First-principles data

zincblende Sn$_{0.5}$Ge$_{0.5}$ was studied in SevenNet-0 (machine-learned potential), where its cell volume per atom equals 30.0 A^3/atom.
V$_{6}$CoNi (Pm$\bar{3}$) was studied in DFT (PBE), where its electronic density of states near the Fermi level (within about 0.2 eV) equals 1.055 states/eV per atom.
Cd$_{5}$S$_{2}$SeTe$_{2}$ (I$\bar{4}$m2) (+2.4% uniaxial strain along [001], other dimensions held) was studied in AM05, where its calculated minimum direct band gap equals 0.460 eV.
Sn$_{2}$C$_{3}$ (R3m) was studied in PET-MAD-S 1.6 (machine-learned potential) (remark: doubtful: it includes the strain energy of another functional's geometry), where its ΔE$_{f}$ equals 1.35 eV per atom.